| Formula | Symmetry | Theory | V/N [Å3/atom] |
|---|---|---|---|
| orthorhombic HfTiGe2Si2 | F222, #22 | DFT (PBEsol) | 15.6 |
| rhombohedral Al2CS | R-3m, #166 | PET-OMAD-S (machine-learned potential) | 12.0 |
| Tl3AsSeS2 | Cm | DFT (PBE) | 30.3 |
| cubic MgZr3 | Pm-3m, #221 | EAM (force field) | 22.5 |
| monoclinic zinc metastannate (ZnSnO3) | C2/m, #12 | PBE+D3 | 13.2 |
| trigonal In3Ga2AlN6 | P3m1, #156 | PET-MAD-S 1.6 (machine-learned potential) | 13.3 |
| tetragonal Sr2ZrSnO6 | I4/m, #87 | rigid-ion Morse (force field) | 13.7 |
| cubic HfFeSe | F-43m, #216 | DFT (PBE) | 16.5 |
| hexagonal TaNbP2 | P-6m2, #187 | DFT (PBE) | 19.4 |
| tetragonal Cd2SeS | P-4m2, #115 | r2SCAN meta-GGA | 27.2 |
| monoclinic CsRb3As4O8 | Pm, #6 | DFT (PBEsol) | 20.4 |
| orthorhombic magnesium silicon nitride | Pna2_1, #33 | MACE-MPA-0 (machine-learned potential) | 10.9 |